Calculated properties

Calculations on SmLiTeSe (R-3m, #166) ((2+2) SL) with HSE yield a largest spin moment on one atom of 4.981 μB.

With GGA-PBEsol, we obtain for Sn2PbS2Te (Cmc21, #36) a formation energy of -0.37 eV/atom.